Calculated properties

Formula	Symmetry	Method	450 nm reflectance [%]	550 nm reflectance [%]	633 nm reflectance [%]	650 nm reflectance [%]
HfCoNiPt	Pmmm	DFT (r2SCAN)	59	60	59	58